TaCrAlC (space group P-6m2) by r2SCAN+rVV10 => mean density of states in a window of roughly ±0.2 eV centred on EF 0.392 states/eV per atom, spin polarization around the Fermi energy 25.68 %, largest local magnetic moment (spin contribution) 1.858 Bohr magnetons